Calculated properties

With HSE06, we obtain for monoclinic strontium zinc tungstate a calculated Eg of 4.59 eV.

Calculations on Ti6VIr5 (Cmmm) with r2SCAN yield a γ (most stable face and termination) of 2.13 J/m2.

Calculations on La8P4Se3 (C2/m) with r²SCAN+rVV10 yield an elongation of the Wulff polyhedron of 1, a degree of flatness of the equilibrium particle shape of 1, an area-weighted mean surface energy from the Wulff construction of 0.78 J/m2 and an E_f of a 5 nm nanoparticle of -1.694 eV per atom.

Calculations on Bi4As2Se3 (P-3m1) with r²SCAN+rVV10 yield a mass per unit volume of 8.06 g/cc, a ΔE vs. competing phases of 30 meV/atom and a crystal binding energy relative to isolated atoms of 2.95 eV per atom.

With r²SCAN+rVV10, we obtain for ScGa2 (Cmmm) an E_form of -0.59 eV per atom.

With r2SCAN, we obtain for Heusler Cu2MnSn a minimum anti-site pair energy of 0.55 eV.

Calculations on Zr3TaSe8 (R-3m) with r²SCAN+D4 yield a net spin moment of 0.00 μB per atom.

With r2SCAN, we obtain for MgRh7 (2 1 1) (Fm-3m) a surface energy of 2.42 J/m2.